DFT results

Compound; Space group; System; Functional; Cell volume per atom [Å^3/atom]
trigonal NbSi5C3Ge3; #156; +3.6% (0001) biaxial strain; PBE; 16.8